Task: estimate the r²SCAN+rVV10 result for Al3Sc(111) on Pd2Si(11−21) (Fe2P type).
Answer: interfacial distance 2.07 Å

Task: estimate the r²SCAN+rVV10 result for Pt(001) on HfO2(001) (baddeleyite structure).
Answer: interfacial distance 1.53 Å

Task: estimate the r²SCAN+rVV10 result for Ta(110) on PtCoO2(11−20) (delafossite structure).
Answer: interfacial distance 1.66 Å

Task: estimate the r²SCAN+rVV10 result for NiAl(110) on SnO2(100) (rutile structure) (remark: the interface didn't stay intact).
Answer: interfacial distance 0.78 Å

Q: What does r²SCAN+rVV10 give for Ag(001) on ScN(001) (rock salt structure)?
A: The interfacial distance is 2.54 Å.

Task: estimate the r²SCAN+rVV10 result for Pb(111) on HfO2(110) (polar orthorhombic hafnia structure).
Answer: interfacial distance 2.62 Å

Task: estimate the r²SCAN+rVV10 result for Bi(0001) on PbWO4(001) (scheelite type).
Answer: interfacial distance 2.65 Å

Q: What does r²SCAN+rVV10 give for Sn(100) on MgO(110) (rock salt type)?
A: The interfacial distance is 2.47 Å.